Simulation summary

AM05 run on BeAl6O10 [P2_1/c, no. 14] finished: cell length a = 8.953 angstrom, lattice constant b = 13.866 angstrom, length of lattice vector c = 9.585 angstrom, ∠(a, c) = 90.03 deg
MS2 run on hexagonal Pr2O3 finished: cell length a = 3.867 angstrom, length of lattice vector c = 6.039 angstrom; vs measured: a = 3.86, c = 6.01 Å (D5_2 type)